Relaxed structures from a DFT study of Bi on As's site at the As core of the perfect 60° dislocation in GaAs (F-43m)

They can include metastable forms and reference structures, such as a clean host or a free molecule. Learned potentials proposed many of the starting structures, and made any amorphous part.

The defect in the dipole's cell (As287BiGa288, charge +2, net moment 0.3 μB), relaxed in r2SCAN:
576
Lattice="18.9511 -19.7375 -0.8986 22.6495 19.7375 0.508 0 0 16.0337" pbc="T T T"
As 24.829 -0.434 -0.226
As 23.02 -3.708 0.013
Ga 18.355 -2.879 0.002
Ga 25.328 -2.871 0.016
Ga 23.186 -6.172 0.142
As 16.116 -3.757 0.092
As 20.637 -16.86 0.208
Ga 23.014 -16.022 0.202
As 23.186 -13.557 0.235
Ga 25.549 -12.761 0.25
As 25.606 -10.272 0.23
Ga 20.93 -9.453 0.222
As 20.878 -6.991 0.164
As 27.959 -6.921 0.207
Ga 16.276 -6.204 0.226
As 30.337 -3.438 0.19
Ga 16.12 -16.038 0.265
As 16.277 -13.584 0.327
Ga 18.58 -12.742 0.265
As 18.626 -10.285 0.268
Ga 27.953 -9.439 0.272
Ga 30.3 -5.994 0.273
Ga 14.074 -9.491 0.384
As 14.019 -7.068 0.387
Ga 11.665 -3.146 0.448
As 11.787 -10.292 0.512
Ga 32.875 -2.742 0.494
Bi 11.14 -0.521 0.515
Ga 9.462 -6.395 0.617
As 7.149 -7.064 0.722
As 9.45 -4.012 0.731
As 40.415 -0.437 0.663
As 33.5 -0.321 0.74
Ga 35.908 0.442 0.693
As 36.459 2.865 0.838
Ga 5.143 -2.872 0.871
Ga 1.181 0.444 1.045
Ga 7.981 0.354 1.041
Ga 32.141 3.967 1.008
Ga 34.446 7.04 0.961
As 5.612 -0.442 1.08
As 8.798 2.738 1.131
As 29.905 3.109 1.147
As 32.133 6.355 1.062
Ga 27.564 7.07 1.242
Ga 29.811 10.267 1.163
Ga 11.363 3.466 1.279
As 11.315 6.01 1.253
Ga 13.657 6.932 1.333
As 13.658 9.449 1.278
As 27.518 9.489 1.257
Ga 25.323 13.583 1.339
Ga 25.454 3.741 1.417
As 18.416 6.161 1.412
As 25.316 6.185 1.355
Ga 20.722 6.987 1.407
As 20.671 9.446 1.378
Ga 16.004 10.274 1.351
Ga 22.975 10.28 1.351
As 23.021 12.736 1.38
As 16.062 12.76 1.355
Ga 18.422 13.557 1.397
As 25.482 16.036 1.419
As 16.277 2.851 1.473
As 23.218 2.859 1.51
Ga 18.582 3.699 1.5
As 18.616 16.021 1.458
Ga 20.988 16.863 1.464
As 14.511 -0.519 1.599
Ga 16.748 0.411 1.688
Ga 23.632 0.421 1.737
As 21.374 -0.439 1.756
As 28.276 -0.361 1.775
As 19.528 -3.716 2.028
Ga 21.807 -2.881 1.989
As 26.607 -3.658 2.065
Ga 14.951 -2.943 2.075
Ga 28.952 -2.773 2.123
Ga 30.27 0.901 2.067
Ga 19.53 -16.022 2.221
Ga 22.037 -12.732 2.24
As 22.093 -10.267 2.229
Ga 24.424 -9.452 2.225
As 17.426 -7.014 2.231
As 24.391 -6.976 2.162
Ga 19.706 -6.173 2.161
Ga 26.718 -6.138 2.187
As 17.196 -16.885 2.259
As 19.709 -13.563 2.263
Ga 15.183 -12.734 2.345
As 29.118 -10.317 2.295
Ga 17.487 -9.463 2.277
As 31.476 -6.888 2.309
As 15.203 -10.299 2.376
Ga 12.889 -6.311 2.424
As 12.783 -3.903 2.427
Ga 10.64 -9.527 2.539
Ga 33.853 -6.123 2.455
As 34.012 -3.639 2.506
As 10.615 -7.128 2.595
Ga 36.446 -2.864 2.569
As 36.964 -0.433 2.687
Ga 39.343 0.42 2.676
Ga 6.068 -6.216 2.75
As 6.147 -3.783 2.847
Ga 8.45 -3.12 2.778
Ga 32.57 0.727 2.787
Ga 35.462 3.788 2.86
As 35.541 6.21 2.945
As 9.006 -0.735 3.049
As 33.172 3.083 2.982
As 2.239 -0.413 3.052
Ga 4.601 0.449 3.094
As 5.191 2.868 3.106
Ga 7.638 3.63 3.132
Ga 30.999 7.112 3.09
As 30.965 9.513 3.146
Ga 28.767 3.903 3.168
As 7.755 6.118 3.16
As 28.72 6.31 3.229
Ga 10.135 6.895 3.238
As 12.681 2.724 3.322
As 24.113 9.455 3.348
Ga 12.487 10.321 3.261
Ga 26.394 10.302 3.278
As 26.421 12.739 3.326
As 26.603 2.912 3.427
Ga 15.008 3.652 3.432
As 14.885 6.132 3.359
As 21.888 6.161 3.416
Ga 17.215 6.973 3.402
Ga 24.167 7.007 3.364
As 17.182 9.447 3.364
Ga 19.511 10.265 3.382
As 19.569 12.73 3.399
Ga 21.896 13.563 3.394
Ga 24.418 16.888 3.441
Ga 13.188 0.275 3.472
As 19.779 2.861 3.53
Ga 22.054 3.706 3.499
As 22.088 16.022 3.461
As 17.925 -0.442 3.74
Ga 20.185 0.416 3.725
Ga 27.05 0.495 3.728
As 24.828 -0.434 3.784
As 23.02 -3.708 4.024
Ga 18.351 -2.881 4.012
Ga 25.328 -2.871 4.026
As 16.111 -3.753 4.102
As 20.637 -16.859 4.219
Ga 23.015 -16.019 4.215
As 23.186 -13.555 4.244
As 25.606 -10.273 4.239
Ga 20.93 -9.452 4.231
As 20.877 -6.99 4.174
As 27.959 -6.921 4.216
Ga 16.275 -6.199 4.236
Ga 23.185 -6.172 4.151
As 30.337 -3.438 4.198
Ga 16.119 -16.037 4.275
As 16.276 -13.583 4.337
Ga 25.55 -12.762 4.26
Ga 18.579 -12.741 4.274
As 18.625 -10.284 4.278
Ga 27.953 -9.439 4.28
Ga 30.3 -5.994 4.282
As 11.139 -0.664 4.335
Ga 14.077 -9.498 4.401
As 14.025 -7.078 4.414
Ga 11.643 -3.042 4.418
As 11.787 -10.291 4.522
Ga 32.874 -2.742 4.503
Ga 9.474 -6.378 4.626
As 7.16 -7.052 4.731
As 9.464 -3.992 4.747
As 40.412 -0.436 4.676
As 33.498 -0.321 4.748
Ga 35.905 0.443 4.701
As 36.458 2.866 4.846
Ga 5.166 -2.859 4.88
Ga 32.141 3.967 5.017
Ga 34.446 7.04 4.97
As 5.707 -0.44 5.071
Ga 1.177 0.445 5.062
Ga 8.127 0.355 5.06
As 8.82 2.756 5.138
As 32.133 6.355 5.072
As 29.905 3.109 5.155
Ga 29.815 10.277 5.172
Ga 11.358 3.466 5.283
As 11.316 6.009 5.262
Ga 13.654 6.929 5.339
Ga 27.566 7.074 5.251
As 13.658 9.447 5.286
As 27.523 9.494 5.266
Ga 25.329 13.587 5.347
Ga 25.455 3.742 5.426
As 18.41 6.155 5.42
As 25.318 6.187 5.364
Ga 20.717 6.984 5.415
As 20.671 9.445 5.386
Ga 16.003 10.273 5.359
Ga 22.975 10.281 5.36
As 23.026 12.738 5.388
As 16.062 12.76 5.364
Ga 18.421 13.556 5.405
As 25.5 16.041 5.426
As 16.261 2.842 5.478
As 23.219 2.86 5.519
Ga 18.567 3.692 5.506
As 18.616 16.021 5.467
Ga 20.987 16.863 5.475
As 14.451 -0.539 5.574
Ga 16.685 0.397 5.683
Ga 23.632 0.421 5.748
As 21.374 -0.439 5.769
As 28.277 -0.361 5.783
As 19.525 -3.715 6.039
Ga 21.804 -2.881 5.999
As 26.607 -3.658 6.074
Ga 14.933 -2.934 6.083
Ga 28.952 -2.773 6.131
Ga 30.27 0.901 6.076
Ga 19.529 -16.019 6.229
Ga 22.037 -12.73 6.248
As 22.094 -10.265 6.238
Ga 24.424 -9.452 6.233
As 17.425 -7.012 6.242
As 24.391 -6.976 6.171
Ga 19.705 -6.172 6.171
Ga 26.719 -6.138 6.196
As 17.195 -16.884 6.267
As 19.708 -13.562 6.272
As 29.118 -10.317 6.303
Ga 17.487 -9.461 6.287
As 31.475 -6.888 6.317
Ga 15.184 -12.736 6.357
As 15.205 -10.302 6.392
Ga 12.871 -6.271 6.421
As 12.748 -3.854 6.408
Ga 10.641 -9.523 6.547
Ga 33.852 -6.124 6.463
As 34.011 -3.639 6.514
As 10.613 -7.123 6.606
Ga 36.444 -2.864 6.577
As 36.959 -0.432 6.695
Ga 39.336 0.421 6.684
Ga 6.073 -6.209 6.759
Ga 8.459 -3.095 6.795
Ga 32.57 0.728 6.797
As 6.158 -3.776 6.859
Ga 35.462 3.788 6.869
As 33.173 3.083 6.991
As 35.541 6.21 6.954
As 9.064 -0.728 7.076
As 2.27 -0.414 7.05
Ga 4.651 0.437 7.079
As 5.2 2.865 7.111
Ga 7.645 3.625 7.142
Ga 31 7.115 7.098
Ga 28.768 3.905 7.177
As 7.758 6.114 7.168
As 28.721 6.311 7.238
Ga 10.136 6.895 7.245
As 30.966 9.516 7.154
As 12.672 2.714 7.322
Ga 12.487 10.32 7.269
Ga 26.395 10.305 7.286
As 26.425 12.742 7.334
As 26.605 2.912 7.436
Ga 14.994 3.646 7.437
As 14.882 6.128 7.366
As 21.887 6.16 7.424
Ga 17.211 6.97 7.41
Ga 24.166 7.007 7.372
As 17.181 9.445 7.372
As 24.114 9.456 7.356
Ga 19.51 10.264 7.389
As 19.571 12.73 7.406
Ga 21.899 13.564 7.401
Ga 24.429 16.89 7.445
Ga 13.151 0.251 7.456
As 19.772 2.859 7.535
Ga 22.049 3.705 7.506
As 22.095 16.023 7.466
As 17.898 -0.442 7.734
Ga 20.164 0.413 7.727
Ga 27.052 0.496 7.736
As 24.831 -0.434 7.792
As 23.02 -3.708 8.032
Ga 18.339 -2.878 8.018
Ga 25.328 -2.871 8.034
As 16.098 -3.75 8.109
As 20.64 -16.859 8.223
Ga 23.018 -16.021 8.218
As 25.607 -10.273 8.247
Ga 20.93 -9.452 8.24
As 20.878 -6.991 8.182
As 27.959 -6.921 8.224
Ga 16.269 -6.194 8.244
Ga 23.186 -6.172 8.16
As 30.337 -3.438 8.207
Ga 16.119 -16.039 8.284
As 16.278 -13.585 8.347
As 23.187 -13.555 8.25
Ga 25.551 -12.762 8.265
Ga 18.579 -12.74 8.283
As 18.626 -10.283 8.287
Ga 27.953 -9.439 8.288
Ga 30.3 -5.994 8.29
Ga 14.07 -9.482 8.405
As 14.012 -7.057 8.41
Ga 11.644 -3.02 8.433
As 11.142 -0.645 8.399
As 11.786 -10.288 8.53
Ga 32.873 -2.742 8.511
Ga 9.472 -6.368 8.637
As 7.161 -7.049 8.74
As 40.416 -0.436 8.675
Ga 35.904 0.443 8.711
As 9.468 -3.983 8.762
As 33.497 -0.321 8.757
Ga 5.168 -2.857 8.889
As 36.458 2.866 8.855
Ga 32.142 3.968 9.025
Ga 34.446 7.043 8.978
As 5.715 -0.442 9.082
Ga 8.146 0.338 9.074
Ga 1.183 0.443 9.053
As 8.822 2.749 9.15
As 32.133 6.357 9.079
As 29.906 3.109 9.164
Ga 29.816 10.28 9.18
Ga 11.352 3.463 9.279
As 11.316 6.008 9.269
Ga 13.653 6.928 9.345
Ga 27.567 7.076 9.258
As 13.658 9.446 9.293
As 27.524 9.496 9.274
Ga 25.455 3.743 9.433
As 18.409 6.154 9.427
As 25.318 6.187 9.372
Ga 20.716 6.984 9.422
As 20.671 9.444 9.394
Ga 16.003 10.272 9.366
Ga 22.975 10.281 9.367
As 23.027 12.738 9.396
As 16.062 12.759 9.371
Ga 18.422 13.556 9.412
Ga 25.33 13.588 9.354
As 25.502 16.041 9.433
As 16.259 2.84 9.483
As 23.219 2.86 9.525
Ga 18.564 3.691 9.513
As 18.617 16.021 9.473
Ga 20.989 16.863 9.478
As 14.443 -0.535 9.582
Ga 16.678 0.395 9.691
As 21.372 -0.44 9.767
As 28.278 -0.36 9.792
Ga 23.631 0.421 9.751
As 19.522 -3.715 10.042
Ga 21.801 -2.881 10.005
As 26.608 -3.658 10.082
Ga 14.93 -2.924 10.095
Ga 28.953 -2.773 10.14
Ga 30.271 0.903 10.086
Ga 19.531 -16.022 10.234
As 22.094 -10.267 10.246
Ga 24.424 -9.453 10.241
As 17.423 -7.01 10.247
As 24.391 -6.977 10.179
Ga 19.703 -6.171 10.177
Ga 26.719 -6.139 10.204
As 17.197 -16.886 10.275
As 19.709 -13.564 10.279
Ga 22.038 -12.732 10.256
As 29.118 -10.317 10.312
Ga 17.486 -9.459 10.294
As 31.476 -6.888 10.325
Ga 15.182 -12.732 10.362
As 15.202 -10.296 10.392
Ga 12.869 -6.267 10.431
As 12.746 -3.851 10.421
Ga 33.853 -6.123 10.47
As 34.012 -3.639 10.522
Ga 10.64 -9.522 10.556
As 10.611 -7.122 10.615
Ga 36.446 -2.864 10.583
As 36.964 -0.433 10.702
Ga 39.343 0.419 10.689
Ga 6.072 -6.208 10.768
Ga 8.458 -3.089 10.81
Ga 32.57 0.728 10.806
As 6.157 -3.776 10.87
Ga 35.462 3.788 10.877
As 2.25 -0.414 11.05
As 33.173 3.083 10.999
As 35.541 6.21 10.961
As 9.05 -0.721 11.122
Ga 4.617 0.442 11.065
As 5.197 2.865 11.116
Ga 7.645 3.628 11.146
Ga 30.999 7.115 11.106
Ga 28.767 3.905 11.184
As 7.757 6.116 11.175
As 28.721 6.311 11.246
Ga 10.135 6.894 11.25
As 30.966 9.516 11.163
As 12.672 2.719 11.323
Ga 12.487 10.321 11.275
Ga 26.395 10.305 11.294
As 26.425 12.742 11.343
As 26.604 2.912 11.443
Ga 14.999 3.646 11.443
As 14.883 6.127 11.374
As 21.888 6.161 11.431
Ga 17.212 6.97 11.417
Ga 24.167 7.007 11.379
As 17.181 9.445 11.379
As 24.114 9.456 11.364
Ga 19.51 10.264 11.397
As 19.569 12.729 11.414
Ga 21.897 13.563 11.408
Ga 24.422 16.888 11.448
Ga 13.138 0.261 11.459
As 19.777 2.859 11.54
Ga 22.053 3.706 11.513
As 22.09 16.022 11.473
As 17.918 -0.444 11.729
Ga 20.18 0.415 11.732
Ga 27.05 0.496 11.743
As 24.829 -0.434 11.798
As 23.02 -3.708 12.038
Ga 18.344 -2.879 12.025
Ga 25.327 -2.871 12.041
As 16.1 -3.748 12.116
As 20.639 -16.86 12.231
Ga 23.016 -16.023 12.223
Ga 20.93 -9.452 12.248
As 20.877 -6.991 12.189
As 27.959 -6.922 12.233
Ga 23.185 -6.172 12.167
As 30.338 -3.438 12.215
Ga 16.12 -16.038 12.29
As 23.187 -13.557 12.259
Ga 25.55 -12.762 12.273
Ga 18.58 -12.741 12.29
As 18.626 -10.285 12.293
As 25.607 -10.273 12.256
Ga 27.953 -9.44 12.296
Ga 16.271 -6.194 12.251
Ga 30.301 -5.994 12.298
As 16.277 -13.584 12.352
Ga 14.072 -9.487 12.411
As 14.016 -7.063 12.413
Ga 11.636 -3.022 12.446
As 11.138 -0.645 12.44
As 11.787 -10.291 12.536
Ga 32.875 -2.742 12.519
Ga 9.471 -6.373 12.646
As 7.158 -7.052 12.749
As 40.416 -0.437 12.685
Ga 35.909 0.442 12.717
As 9.462 -3.988 12.774
As 33.501 -0.321 12.765
Ga 5.154 -2.861 12.893
As 36.459 2.866 12.863
Ga 32.141 3.968 13.033
Ga 34.446 7.041 12.985
As 5.654 -0.436 13.072
Ga 1.181 0.443 13.063
Ga 8.048 0.351 13.059
As 32.133 6.356 13.087
As 8.807 2.744 13.157
As 29.905 3.109 13.172
Ga 29.815 10.277 13.188
Ga 11.35 3.462 13.275
As 11.316 6.008 13.278
Ga 27.566 7.074 13.267
As 13.658 9.448 13.301
As 27.523 9.494 13.283
Ga 25.455 3.742 13.441
As 18.413 6.157 13.435
As 25.317 6.187 13.38
Ga 13.655 6.931 13.351
Ga 20.72 6.985 13.43
As 20.671 9.445 13.401
Ga 16.004 10.274 13.374
Ga 22.975 10.28 13.375
As 23.023 12.737 13.403
As 16.062 12.76 13.379
Ga 18.422 13.556 13.42
Ga 25.325 13.586 13.361
As 25.491 16.039 13.44
As 16.271 2.842 13.489
As 23.219 2.86 13.534
Ga 18.576 3.693 13.519
As 18.616 16.021 13.482
Ga 20.988 16.862 13.486
As 14.485 -0.542 13.561
Ga 16.724 0.398 13.689
As 21.374 -0.439 13.777
As 28.277 -0.361 13.799
Ga 23.633 0.421 13.761
As 19.526 -3.715 14.05
Ga 21.805 -2.881 14.012
As 26.607 -3.658 14.09
Ga 14.949 -2.932 14.115
Ga 28.952 -2.773 14.148
Ga 30.271 0.901 14.092
Ga 19.531 -16.022 14.243
Ga 24.424 -9.452 14.249
As 24.391 -6.977 14.187
Ga 19.705 -6.172 14.185
Ga 26.719 -6.138 14.212
As 17.197 -16.885 14.283
As 19.709 -13.564 14.287
Ga 22.038 -12.733 14.264
As 22.094 -10.267 14.254
As 29.118 -10.318 14.32
Ga 17.487 -9.462 14.301
As 17.426 -7.013 14.253
As 31.476 -6.888 14.334
Ga 15.183 -12.734 14.369
As 15.204 -10.3 14.399
Ga 12.873 -6.28 14.434
As 12.76 -3.862 14.418
Ga 33.853 -6.124 14.479
As 34.012 -3.639 14.531
Ga 10.641 -9.528 14.563
As 10.613 -7.129 14.621
Ga 36.446 -2.864 14.593
As 36.965 -0.433 14.711
Ga 39.343 0.419 14.699
Ga 6.059 -6.223 14.775
Ga 8.422 -3.109 14.811
Ga 32.571 0.727 14.813
As 6.128 -3.794 14.876
Ga 35.462 3.788 14.885
As 33.173 3.083 15.007
As 35.541 6.21 14.969
As 8.859 -0.723 15.083
As 2.245 -0.415 15.065
Ga 4.61 0.446 15.081
As 5.192 2.866 15.127
Ga 30.999 7.112 15.114
Ga 7.638 3.629 15.154
Ga 28.767 3.903 15.193
As 7.755 6.117 15.185
As 30.965 9.513 15.171
As 12.715 2.785 15.337
As 28.72 6.31 15.254
Ga 10.133 6.894 15.259
Ga 12.487 10.32 15.285
Ga 26.39 10.299 15.302
As 14.897 6.159 15.383
As 21.887 6.16 15.44
Ga 17.228 6.985 15.427
Ga 24.166 7.005 15.388
As 17.186 9.456 15.388
As 24.11 9.453 15.373
Ga 19.515 10.27 15.406
As 19.571 12.733 15.423
As 26.413 12.733 15.351
Ga 21.898 13.565 15.417
Ga 13.453 0.411 15.495
As 26.603 2.911 15.452
Ga 15.049 3.69 15.455
Ga 22.053 3.705 15.522
As 22.088 16.023 15.483
Ga 24.419 16.887 15.459
As 19.778 2.86 15.551
As 17.919 -0.442 15.749
Ga 20.183 0.415 15.743
Ga 27.051 0.495 15.752
